Calculations on TiBr4 on amorphous SiO2 with 4.1 OH/nm² (coverage 0.69 per nm², intact) with HSE06-D3//r2SCAN+rVV10 (remark: the same calculation in r2SCAN+rVV10 missed its lab check; one small patch, and a learned potential made the glass; the surface is metastable, as it has a lower form) yield an electronic adsorption energy ΔE_ads, exothermic negative of -1.00 eV.

Calculations on the reaction HF(g) → HF(surface, split or whole) on Si(110)-H surface (one H on each top Si atom) at an adsorbed HF coverage of 1.6 per nm² (1.25 nm² cell) with HSE06//r2SCAN+rVV10 (remark: r2SCAN+rVV10 missed its lab check on metals; a rebuilt layer, which a real surface needn't reach) yield a mean energy of reaction for building up this coverage from zero of -0.80 eV and an average ΔE of reaction over the coverage range from 0.8 per nm² to the present coverage of -1.09 eV.

With rev-vdW-DF2, we obtain for the reaction SiN(CH3)2* + H* → HN(CH3)2* + Si* on Ni-terminated δ-Ni2Si(100) (axes b < a < c) (remark: not checked against measurements; the surface itself rearranges) a ΔEr (each adsorbed species calculated separately) of -0.23 eV.

Calculations on the gas-phase reaction Ru(Me-amd)2 + H2O → Ru(OH)(Me-amd) + HMe-amd (Me-amd: N,N'-dimethylacetamidinato) with ωB97M-V//PBE0-D3(BJ) (remark: not checked against measurements; the saddle lies below the separated products; the barrier from the reactants' complex may be much higher) yield a single-step enthalpy barrier at 298 K from separated reactants of 14.6 kJ mol⁻¹, an apparent Gibbs free energy barrier of the single step at 298 K and 1 bar, relative to infinitely separated reactants of 61 kJ mol⁻¹, an apparent Gibbs free energy barrier of the single step at 500 K and 1 bar, relative to infinitely separated reactants of 93 kJ mol⁻¹ and an apparent Gibbs free energy barrier of the single step at 700 K and 1 bar, relative to infinitely separated reactants of 125 kJ mol⁻¹.

Calculations on an O atom (bonded to 4 Zn at 1.84 to 2.08 Å) in a-InGaZnO4 (low density, 4.75 g/cc) (defect-free, quenched sample 3) with DFT-r2SCAN (remark: such values missed their lab check; a learned potential made the glass) yield a NQCC C_Q for ¹⁷O of 2.38 MHz and a quadrupolar asymmetry parameter ηQ of 0.82.

Calculations on a surface Mo atom (bonded to 10 Mo, and to Cl of the adsorbate; level with the adsorbate-free surface's top heavy atom; one of 6 alike) beside reacted GaCl3 (split into Ga (on Mo) and 3 × Cl (on Mo)) on pristine Mo(110) (coverage 0.89 per nm²) with r2SCAN on r2SCAN+rVV10 geometries (remark: other products may be lower) yield a Q_Bader of Mo (ground state) of 0.18 e, a Bader atomic charge q(Mo) in the core-hole final state, hole charge counted of -0.25 e and a range of initial-state Mo 3d5/2 core-level shifts among like atoms (max − min) of 0.12 eV.

Calculations on the reaction Ru(tmm)(CO)3 → Ru(tmm)(CO)2* + CO (Ru(tmm)(CO)3 = tricarbonyl(trimethylenemethane)ruthenium) at a full inhibitor layer of butylphosphonic acid (bound by BuPO3H2 + OH* → PC4H10O3* + H2O; 3.4 per nm²) on amorphous TiO2 with 4.1×10¹⁴ OH/cm² (1.46 nm² cell, gas at 10 Pa) with transition-state theory on rev-vdW-DF2//r2SCAN+rVV10 (remark: not checked against measurements; one patch of a glass that a learned potential made; with estimated vibrations) yield a log10 of the site-normalised net rate (s⁻¹) at 150 °C, parallel reactions not considered of -22.9, a log10 of the site-normalised net rate (s⁻¹) at 250 °C, parallel reactions not considered of -18.7 and a log10 of the site-normalised net rate (s⁻¹) at 350 °C, parallel reactions not considered of -15.8.

With DFT-r2SCAN, we obtain for an O atom (bonded to 1 In and 3 Zn; 3.71 Å from the defect) at an O vacancy (charge 0; the missing O was bonded to 2 In and 1 Ga; nearest metals Ga at 1.5 Å, In at 1.8 Å, In at 2.5 Å, Ga at 3.4 Å and Zn at 3.5 Å) in amorphous In-Ga-Zn oxide (In:Ga:Zn = 3:1:2) (remark: such values missed their lab check; a learned potential made the glass) a NQCC C_Q for ¹⁷O of 2.81 MHz and a quadrupolar asymmetry parameter ηQ of 0.77.